DFT results

At the GGA-PBEsol level, zinc-blende AlAs (F-43m) (at 1.5 GPa) shows a mean electron mass of 0.30 m_e. In the lab, AlAs (F-43m) at ambient pressure shows an electron mass of 0.71 m_e (density-of-states, X minimum).